Computed values

r2SCAN run on H-containing O vacancy near the interface of Al2O3 on an As-terminated GaAs(001) surface, 1.8 Å into the amorphous Al2O3 from interface 1, the upper As-terminated (001) face of GaAs against Al2O3 (remark: one site in one model; shallow levels aren't counted) finished: equilibrium trap charge state with the Fermi level at Ev of GaAs = 1 e, q(EF = E_CBM), GaAs = -1 e
HSE06 run on V_P near the interface of pseudomorphic In0.5Ga0.5P on GaAs(001), 0.7 Å into the In0.5Ga0.5P from interface 1, at a site bonded to 3 Ga + 1 In (remark: one site in one model; shallow levels aren't counted) finished: equilibrium trap charge state with the Fermi level at Ev of GaAs = 1 e, q(EF = E_CBM), GaAs = -1 e
HISS run on As dangling bond (backed by three Ga) with added OH near the interface of HfO2 on GaAs(110), 1.1 Å into the GaAs from interface 2, the lower (110) face of GaAs against HfO2 (remark: one site in one model; shallow levels aren't counted; a lower structure may be missing; the passivant doesn't stay bonded at the defect; the defect moves or rebonds away from this site; its depth differs with its charge) finished: equilibrium trap charge state with the Fermi level at Ev of GaAs = -1 e, q(EF = E_CBM), GaAs = -2 e
HSE06 run on vacant As site close to the coherent, pseudomorphic Al0.25Ga0.75As/GaAs(001) interface, 0.7 Å into the GaAs from interface 1, at a site bonded to 4 Ga (remark: one site in one model; shallow levels aren't counted; the defect moves or rebonds away from this site) finished: equilibrium trap charge state with the Fermi level at Ev of GaAs = 1 e, q(EF = E_CBM), GaAs = -3 e